Simulation summary

formula & system & functional & Ti-N Wiberg bond order (bond to the leaving group) & IAO partial charge of the central Ti [e] & IAO charge on the leaving N [e] & forming-bond Ti–F Wiberg index \\
\hline
first transition state in the aqueous cleavage of the Ti-N bond of Ti(OOH)(OH)2-NHTi(OH)3 (a cluster model of titanium nitride in peroxide) by HF2⁻ & 3 further explicit waters, etchant at 1 mol/L, a path on which the metal first binds the new group; at this point: Ti-F forms & ωB97M-V/SMD//B3LYP-D4 & 0.53 & 1.47 & -0.93 & 0.07 \\